Relaxed structures from a DFT study of Sc(Me-amd)3 adsorbed on Al/Sc-terminated Al3Sc(111) precovered with 2.5 CH3CH(CH2)CH3 per nm²

They can include metastable forms and reference structures, such as a clean host or a free molecule. Learned potentials proposed many of the starting structures, and made any amorphous part.

A slab (Al84C32H72N6Sc29), relaxed in rev-vdW-DF2 with the first 56 atoms held:
223
Lattice="15.3199 0 0 -7.66 13.2674 0 0 0 30" pbc="T T F"
Sc 0 0 6
Al 7.66 0 6
Al 2.736 0.948 6
Al 10.396 0.948 6
Sc 5.471 1.895 6
Al 13.131 1.895 6
Al 0.547 2.843 6
Al 8.207 2.843 6
Al 3.283 3.791 6
Sc 10.943 3.791 6
Al -1.641 4.738 6
Al 6.019 4.738 6
Sc 1.094 5.686 6
Al 8.754 5.686 6
Al -3.83 6.634 6
Al 3.83 6.634 6
Al -1.094 7.581 6
Sc 6.566 7.581 6
Al 1.641 8.529 6
Al 9.301 8.529 6
Sc -3.283 9.477 6
Al 4.377 9.477 6
Al -0.547 10.424 6
Al 7.113 10.424 6
Al -5.471 11.372 6
Sc 2.189 11.372 6
Al -2.736 12.32 6
Al 4.924 12.32 6
Al 6.019 0.316 8.364
Al 13.678 0.316 8.364
Al 1.094 1.264 8.364
Sc 8.754 1.264 8.364
Al 3.83 2.211 8.364
Al 11.49 2.211 8.364
Sc -1.094 3.159 8.364
Al 6.566 3.159 8.364
Al 1.641 4.107 8.364
Al 9.301 4.107 8.364
Sc 4.377 5.054 8.364
Al 12.037 5.054 8.364
Al -0.547 6.002 8.364
Al 7.113 6.002 8.364
Al 2.189 6.95 8.364
Sc 9.848 6.95 8.364
Al -2.736 7.897 8.364
Al 4.924 7.897 8.364
Sc 0 8.845 8.364
Al 7.66 8.845 8.364
Al -4.924 9.793 8.364
Al 2.736 9.793 8.364
Al -2.189 10.74 8.364
Sc 5.471 10.74 8.364
Al 0.547 11.688 8.364
Al 8.207 11.688 8.364
Sc -4.377 12.636 8.364
Al 3.283 12.636 8.364
Sc 12.089 0.604 10.724
Al -0.525 1.581 10.73
Al 7.113 1.585 10.723
Sc 2.204 2.529 10.693
Al 12.563 3.464 10.701
Al 10.416 5.37 10.739
Sc -2.163 6.3 10.726
Al 8.197 7.25 10.713
Sc 3.284 8.217 10.743
Al -1.646 9.163 10.744
Al 4.346 0.604 10.778
Al 9.831 2.489 10.792
Al 4.917 3.509 10.765
Al -0.034 4.379 10.819
Sc 7.683 4.405 10.806
Al 2.741 5.369 10.801
Al 5.432 6.282 10.773
Al 0.547 7.29 10.772
Al -4.41 8.158 10.808
Al 6.021 9.168 10.76
Al 1.064 10.075 10.771
Sc 8.787 10.083 10.754
Al 3.828 11.038 10.763
Al -3.82 11.085 10.75
Al 6.549 11.946 10.806
Sc -1.071 12.034 10.785
Al -6.006 12.948 10.755
Al 1.653 12.963 10.793
Sc 5.458 1.903 13.041
Al 13.13 2.066 13.027
Sc 15.231 -0.001 13.092
Al 10.464 0.913 13.058
Al 0.555 2.768 13.12
Sc 10.857 3.802 13.101
Al 8.781 5.871 13.089
Al 11.508 6.559 13.14
Sc 6.527 7.582 13.054
Al -1.135 7.694 13.099
Sc -3.382 9.49 13.095
Al -0.619 10.339 13.118
Sc 2.111 11.389 13.124
Al -5.472 11.53 13.102
Al 3.261 3.819 13.242
Al 5.958 4.727 13.227
Sc 1.003 5.666 13.154
Al 4.361 9.526 13.247
Al 7.108 10.353 13.15
Al -2.786 12.35 13.242
Al 2.714 0.961 13.274
Al -1.699 4.743 13.338
Al 3.791 6.609 13.269
Al 1.578 8.535 13.25
Al 7.647 0.047 13.433
Al 8.181 2.806 13.414
Al 9.254 8.545 13.413
Al 4.878 12.31 13.373
H 14.575 0.179 15.129
C 5.891 12.977 15.126
C 9.291 3.321 15.174
H 10.341 3.726 15.182
C -0.698 5.166 15.159
C -4.919 8.957 15.161
H -3.813 9.162 15.163
H 1.742 11.865 15.206
C 0.807 12.488 15.217
H 0.391 5.396 15.294
H 12.91 0.564 15.431
H -1.206 6.09 15.495
H 9.419 2.324 15.637
H -1.613 3.228 15.605
H 7.95 4.993 15.565
H 10.371 7.947 15.614
H -6.061 10.772 15.569
H 8.837 0.159 15.675
H -0.7 10.996 15.713
H 0.836 2.928 15.895
H 6.36 11.018 15.938
H 3.321 3.088 16.014
H 3.886 11.17 15.994
H -1.798 13.235 15.982
C -1.04 4.008 16.15
C 8.478 4.21 16.149
H 2.851 7.461 16.142
C -5.57 9.959 16.146
H 6.763 2.857 16.179
H 5.695 5.823 16.232
C -0.148 11.814 16.225
H 7.898 8.823 16.326
C 5.902 11.964 16.294
H 5.473 7.578 16.384
H 1.17 7.95 16.436
H -3.779 11.166 16.435
H 4.585 1.98 16.581
H 10.106 5.589 16.617
C 0.21 3.332 16.708
C 4.485 11.658 16.78
C -1.177 12.799 16.78
H 2.863 1.626 16.904
C 3.614 2.44 16.854
C 7.423 3.385 16.887
H -2.854 4.992 16.863
C 5.811 6.667 16.929
C 2.11 7.64 16.937
C 8.671 9.267 16.974
H 1.367 10.443 16.999
C -4.52 10.622 17.043
C 9.395 4.931 17.143
H 6.893 6.788 17.127
H 3.966 12.587 17.073
H 7.798 12.679 17.126
H 6.988 0.359 17.306
H 0.821 4.041 17.288
C -1.947 4.518 17.272
H -0.061 2.49 17.367
C 0.645 11.184 17.374
C 6.758 12.503 17.448
H 7.912 2.626 17.523
H 6.791 4.014 17.533
H 2.468 8.505 17.534
H -1.847 12.3 17.497
H 9.111 8.457 17.581
H -3.985 9.865 17.641
H 9.976 4.203 17.733
N 1.962 6.44 17.726
H 8.18 9.976 17.657
H 4.499 10.988 17.655
H -4.987 11.341 17.737
H 14.012 0.195 17.81
H 8.811 5.547 17.845
H 13.058 3.692 17.931
H -1.419 5.262 17.889
H 1.208 11.957 17.924
H -0.402 7.785 18.037
N 3.685 3.237 18.053
N 5.045 6.401 18.12
H 5.751 9.04 18.126
H -0.025 10.678 18.089
H 6.773 11.802 18.298
H 4.083 0.649 18.568
C 1.093 6.402 18.744
Sc 3.371 5.228 18.913
C 0.085 7.497 18.981
C 4.97 7.295 19.115
C 5.792 8.558 19.113
C 3.987 2.712 19.245
H 6.85 8.317 19.305
H 0.595 8.395 19.366
C 4.233 1.242 19.476
N 1.267 5.348 19.547
H -0.685 7.201 19.703
H 5.264 1.082 19.83
H 5.458 9.274 19.874
N 4.105 6.963 20.075
N 4.044 3.608 20.237
H 3.562 0.864 20.263
H -0.615 4.939 20.454
C 0.444 5.13 20.715
H 3.533 8.794 21.017
H 0.813 4.24 21.244
C 3.902 7.776 21.25
H 0.463 5.973 21.433
C 4.305 3.205 21.597
H 5.26 2.657 21.707
H 3.145 7.297 21.886
H 4.818 7.89 21.862
H 3.508 2.56 22.019
H 4.369 4.102 22.229

A slab (Al84C32H72N6Sc29), relaxed in rev-vdW-DF2 with the first 56 atoms held:
223
Lattice="15.3199 0 0 -7.66 13.2674 0 0 0 35" pbc="T T F"
Sc 0 0 6
Al 7.66 0 6
Al 2.736 0.948 6
Al 10.396 0.948 6
Sc 5.471 1.895 6
Al 13.131 1.895 6
Al 0.547 2.843 6
Al 8.207 2.843 6
Al 3.283 3.791 6
Sc 10.943 3.791 6
Al -1.641 4.738 6
Al 6.019 4.738 6
Sc 1.094 5.686 6
Al 8.754 5.686 6
Al -3.83 6.634 6
Al 3.83 6.634 6
Al -1.094 7.581 6
Sc 6.566 7.581 6
Al 1.641 8.529 6
Al 9.301 8.529 6
Sc -3.283 9.477 6
Al 4.377 9.477 6
Al -0.547 10.424 6
Al 7.113 10.424 6
Al -5.471 11.372 6
Sc 2.189 11.372 6
Al -2.736 12.32 6
Al 4.924 12.32 6
Al 6.019 0.316 8.364
Al 13.678 0.316 8.364
Al 1.094 1.264 8.364
Sc 8.754 1.264 8.364
Al 3.83 2.211 8.364
Al 11.49 2.211 8.364
Sc -1.094 3.159 8.364
Al 6.566 3.159 8.364
Al 1.641 4.107 8.364
Al 9.301 4.107 8.364
Sc 4.377 5.054 8.364
Al 12.037 5.054 8.364
Al -0.547 6.002 8.364
Al 7.113 6.002 8.364
Al 2.189 6.95 8.364
Sc 9.848 6.95 8.364
Al -2.736 7.897 8.364
Al 4.924 7.897 8.364
Sc 0 8.845 8.364
Al 7.66 8.845 8.364
Al -4.924 9.793 8.364
Al 2.736 9.793 8.364
Al -2.189 10.74 8.364
Sc 5.471 10.74 8.364
Al 0.547 11.688 8.364
Al 8.207 11.688 8.364
Sc -4.377 12.636 8.364
Al 3.283 12.636 8.364
Al -0.522 1.577 10.737
Al 12.582 3.457 10.706
Sc 7.679 4.413 10.715
Al 2.708 5.369 10.733
Al 10.405 5.374 10.746
Sc -2.155 6.292 10.747
Al 6.045 9.155 10.743
Al -3.81 11.054 10.737
Al 3.825 11.055 10.715
Sc -1.078 11.998 10.694
Al -6.046 12.936 10.709
Al 4.343 0.579 10.814
Sc 12.059 0.622 10.793
Al 7.133 1.563 10.793
Sc 2.229 2.514 10.756
Al 9.815 2.486 10.766
Al 4.943 3.476 10.751
Al -0.033 4.366 10.823
Al 5.421 6.263 10.817
Al 8.203 7.234 10.755
Al 0.56 7.286 10.761
Al -4.403 8.157 10.807
Sc 3.304 8.219 10.793
Al -1.633 9.155 10.762
Al 1.054 10.072 10.779
Sc 8.794 10.081 10.756
Al 6.525 11.942 10.815
Al 1.639 12.976 10.763
Sc 10.908 3.788 13.03
Sc 2.157 11.396 13.043
Al -5.469 11.555 13.049
Sc 15.239 0.001 13.099
Sc 5.385 1.879 13.118
Al 13.167 2.073 13.08
Al 0.566 2.76 13.146
Al 3.282 3.981 13.091
Sc 1 5.713 13.126
Al 11.483 6.558 13.127
Sc 6.483 7.562 13.109
Al -1.119 7.737 13.117
Sc -3.383 9.478 13.104
Al 4.415 9.671 13.087
Al 7.138 10.328 13.145
Al -2.716 12.253 13.141
Al 10.325 0.946 13.232
Al 6.034 4.654 13.156
Al 8.742 5.724 13.226
Al 7.626 0.022 13.272
Al 8.178 2.816 13.294
Al 1.573 8.54 13.25
Al -0.574 10.436 13.298
Al 2.678 0.966 13.395
Al -1.697 4.744 13.38
Al 3.75 6.684 13.404
Al 9.248 8.493 13.389
Al 4.865 12.36 13.413
C -5.047 9.154 15.133
H -4.076 9.724 15.117
C 3.724 1.456 15.17
H 4.737 1.944 15.178
C -0.625 5.13 15.169
H 0.373 5.645 15.201
C 4.876 7.056 15.167
H 5.971 7.308 15.179
C 5.995 12.752 15.17
H 7.079 13.047 15.176
H 9.572 9.94 15.482
H 12.541 1.307 15.609
H 3.083 2.269 15.57
H -0.414 4.12 15.566
H 4.873 6.043 15.613
H 3.741 8.874 15.577
H 6.028 11.739 15.616
H -2.03 6.715 15.678
H -3.535 12.657 15.707
H 10.882 7.191 15.827
H 12.113 4.503 15.985
H -5.984 13.026 16.038
H 8.386 7.312 16.061
C 4.184 8.031 16.15
H 3.393 12.604 16.109
C 3.782 0.316 16.214
C 12.944 0.434 16.165
C -1.514 5.879 16.195
H 2.327 6.89 16.181
C 10.418 8.102 16.255
H 5.97 9.204 16.599
H -0.584 1.555 16.721
C 2.405 0.038 16.816
C -2.578 4.946 16.776
C 9.059 7.711 16.837
C 4.109 13 16.847
H 5.809 0.771 16.889
H 0.033 7.241 16.913
C 3.047 7.327 16.89
H -2.974 8.858 16.962
C 5.189 8.638 17.134
C 13.932 0.977 17.205
C 4.802 0.633 17.314
H 2.018 0.93 17.336
H -2.103 4.119 17.33
C -0.664 6.489 17.314
H 8.568 8.587 17.294
C -3.976 8.628 17.359
H 11.224 0.424 17.508
H 12.08 5.486 17.471
H 3.441 6.51 17.517
H 2.498 8.025 17.542
H 4.469 12.154 17.458
H -5.207 12.48 17.545
H 9.171 6.939 17.615
H 5.686 7.849 17.722
H 14.4 0.15 17.765
H 4.526 1.557 17.849
H -0.07 5.71 17.821
H 4.689 9.324 17.837
H -4.387 9.554 17.796
H 13.425 1.634 17.929
H -1.296 6.981 18.071
H -2.807 13.083 18.051
H -3.863 7.893 18.171
H 4.546 5.483 19.811
H 1.778 5.494 19.898
H 2.822 1.45 20.007
H 1.678 2.803 20.127
H 3.872 7.092 20.13
C 4.454 6.274 20.574
H 1.643 7.124 20.608
C 2.092 1.945 20.677
H 1.261 1.229 20.837
C 1.579 6.043 20.841
H 5.464 6.638 20.798
H 0.537 5.837 21.124
H -3.834 13.2 21.505
C 3.776 5.722 21.802
N 2.683 2.414 21.908
H 6.262 4.505 21.921
N 2.447 5.655 21.93
H -5.311 12.897 22.43
C 3.35 0.086 22.485
H -0.728 3.079 22.676
C 3.234 1.561 22.778
C 5.888 5.059 22.803
N 4.448 5.187 22.827
H 6.401 6.039 22.823
H -1.215 4.711 23.187
H -3.728 12.823 23.246
Sc 2.679 4.037 23.417
C -0.759 3.763 23.536
H 6.209 4.505 23.695
N 3.647 2.134 23.913
N 0.578 3.928 24.055
H -1.451 3.321 24.277
H 5.164 0.893 24.759
C 4.199 1.373 25.009
C 0.827 4.776 25.06
H -0.704 6.287 25.078
N 2.126 4.916 25.345
H 3.517 0.582 25.375
C -0.272 5.535 25.758
H 4.385 2.052 25.853
H -1.088 4.853 26.039
H 2.256 6.898 26.135
C 2.604 5.865 26.324
H 3.701 5.884 26.289
H 0.085 6.048 26.657
H 2.313 5.596 27.357
